{"compound": "gaseous GeCl2(NEtMe)", "system": "name: dichloro(ethylmethylamido)germanium", "method": "ωB97M-V//ωB97X-D3(BJ)", "remark": "not checked against measurements", "vertical electron affinity [eV]": 2.15, "adiabatic electron affinity [eV]": 3.08, "anion vertical detachment energy [eV]": 3.84}
{"compound": "the Al adatom on fcc Al(331)", "system": "ideal cut", "method": "GGA-PBEsol", "remark": "the same calculation in r2SCAN missed its lab check", "migration barrier (along [-110]) [eV]": 0.43, "activation energy of diffusion, formation plus migration (along [-110]) [eV]": 0.69, "migration barrier (across [-110]) [eV]": 0.78, "activation energy of diffusion, formation plus migration (across [-110]) [eV]": 1.04}
{"compound": "Σ3 (55-1)//(117) asymmetric [1-10] tilt boundary of a rock-salt TiN bicrystal", "method": "r²SCAN", "remark": "not checked against measurements; a lower structure may exist; the cut leaves faces that lie above the crystal's plain ones", "work of separation [J/m²]": 3.60}
{"compound": "gas-phase dissociative ionization e⁻ + AlMe(OH)2 → AlMe(OH) + OH⁺ + 2 e⁻", "method": "r2SCAN-D4//ωB97X-D3(BJ)", "remark": "not checked against measurements", "thermochemical threshold energy at 0 K [eV]": 18.33}
{"compound": "amorphous InGaZnO4", "system": "Ga atom (bonded to 4 O; 3.50 Å from the defect) at an O vacancy holding one H (charge -1; as H on metal; the missing O was bonded to 1 In, 2 Ga and 1 Zn; nearest metals Ga at 1.8 Å, Ga at 2.1 Å, In at 2.3 Å, Zn at 2.4 Å and In at 3.7 Å)", "method": "r²SCAN", "remark": "such values missed their lab check; a learned potential made the glass; metals trap two of the electrons, and in HSE06 such forms are almost never as stable as charge +1; the sign means little, as η is near 1", "quadrupole coupling C_Q of ⁷¹Ga [MHz]": 13.0, "field-gradient asymmetry η": 0.97}
{"compound": "the aqueous cleavage of the Si-H bond of Si(NH2)3-H (a cluster model of hydrogen-rich nitride or polysilazane) by OH⁻", "system": "3 further explicit waters, etchant at 1 mol/L, associative path", "method": "r2SCAN-D4/SMD//B3LYP-D4", "remark": "this method missed its lab check; the change with temperature is unreliable", "log10 of the Eyring rate per bond in s⁻¹ (80 °C, 1 mol/L of etchant)": 3.0}
{"compound": "freestanding (100)-oriented monoclinic Hf0.5Zr0.5O2 (P21/c) thin film with a thickness of 6 cation layers", "system": "Hf and Zr in alternate planes, in-plane lattice relaxed, with areas as cut, bare", "method": "HSE06 on r2SCAN+rVV10 geometries", "remark": "not checked against measurements", "surface energy (mean of both faces) [J/m2]": 1.7, "energy relative to the bulk monoclinic (P21/c) phase [meV per cation]": 487.2, "magnitude of the difference between its faces' vacuum levels [eV]": 0.00}
{"compound": "bare Ru(0001)", "system": "reaction Ru(EtCp)2 → C14H17Ru* + H* (by C-H scission; Ru(EtCp)2 = bis(ethylcyclopentadienyl)ruthenium) at a full inhibitor layer of butanoic acid (bound by nPrCOOH → C4H7O2* + ½ H2; 6.3 per nm²), less one molecule per cell,, 1.57 nm² cell", "method": "r2SCAN+rVV10", "remark": "not checked against measurements; the inhibitors move aside, over an unknown barrier", "reaction energy (from the separated reactants to the adsorbed products) [eV]": 0.92}
{"compound": "ligand-exchange pathway from TaF5 + SiH2Cl2 to TaClF4 + SiH2ClF in the gas phase", "method": "ωB97M-V//ωB97X-D3(BJ)", "remark": "not checked against measurements", "activation enthalpy at 298 K (from separated reactants, singlet path) [kJ/mol]": 27.8}
{"compound": "an extra Mo atom in amorphous Ta50C25N25", "system": "relaxed from the largest voids, mean over sites", "method": "RPBE on r2SCAN geometries", "remark": "not checked against measurements; a learned potential made the glass; the glass settled further at some sites", "solution energy (against bulk Mo) [eV]": 0.31}
{"compound": "reaction MoCl4(OH)(g) + e⁻ → MoCl4(g) + OH⁺(g) + 2e⁻", "method": "ωB97M-V//ωB97X-D3(BJ)", "remark": "not checked against measurements", "thermochemical threshold energy at 0 K [eV]": 15.37}
{"compound": "double-layer ZrSe2 with a 180° interlayer rotation and atomic planes stacked AbC CbA from bottom to top", "system": "at +4% biaxial strain, sites lettered from the bottom, anions in capitals", "method": "LDA", "remark": "not checked against measurements", "energy relative to AbC AcB stacking [meV per unit cell]": 54.90, "interlayer spacing between the facing atomic planes [Å]": 3.446}
{"compound": "gas-phase reaction IrCl3 + NH3 → IrCl2(NH2) + HCl", "method": "ωB97M-V//PBE0-D3(BJ)", "remark": "not checked against measurements; the products need a change of spin; the barrier from the reactants' complex may be much higher", "activation enthalpy at 298 K (one step, from separated reactants) [kJ/mol]": 2.8, "Gibbs energy of activation at 298 K and 1 bar (one step, from separated reactants) [kJ/mol]": 45, "Gibbs energy of activation at 500 K and 1 bar (one step, from separated reactants) [kJ/mol]": 74, "Gibbs energy of activation at 700 K and 1 bar (one step, from separated reactants) [kJ/mol]": 102}
{"compound": "Al2O3", "space_group": "R-3c", "system": "corundum-type structure, in compression along [2-1-10], other stresses relaxed", "method": "RPBE", "true compressive stress (at 0.8% compressive strain) [GPa]": 2.97, "true compressive stress (at 2% compressive strain) [GPa]": 7.46, "true compressive stress (at 4% compressive strain) [GPa]": 14.9, "true compressive stress (at 6% compressive strain) [GPa]": 22.2, "true compressive stress (at 8% compressive strain) [GPa]": 28.9, "true compressive stress (at 10% compressive strain) [GPa]": 34.2}
{"compound": "fluorinated monoclinic ZrO2(-111), with 18.0 F per nm²", "system": "etch step *ZrF4 + *O + HF(g) + H2O(g) → *ZrF4-F + *O-H + H2O(g) (HF splitting its H-F bond over ZrF4 and O, with H2O as the proton's relay), at a site with one Zr that starts bonded to O at 1.97, O at 1.99, O at 2.24, F at 2.02, F at 2.07, F at 2.16 and F at 2.36 Å, 1.33 nm² cell", "method": "HSE06-D3(BJ)//r2SCAN+rVV10", "remark": "the surface is metastable, as it has a lower form", "calculated gap of the thin slab with its surface states (before the step) [eV]": 5.85, "highest occupied level of the slab (before the step, relative to vacuum) [eV]": -10.49, "lowest unoccupied level of the slab (before the step, relative to vacuum) [eV]": -4.64, "calculated gap of the thin slab with its surface states (after the step, with any gaseous product gone) [eV]": 5.77, "highest occupied level of the slab (after the step, with any gaseous product gone, relative to vacuum) [eV]": -10.61, "lowest unoccupied level of the slab (after the step, with any gaseous product gone, relative to vacuum) [eV]": -4.84}
{"compound": "lone iron adatom on suspended monolayer 1H-MoS2 with one Mo and three of its coordinating S atoms missing, cut from the upper surface", "system": "where it lands from above", "method": "r2SCAN+rVV10", "remark": "this method missed its lab check", "height above the sheet's mid-plane [Å]": -0.18}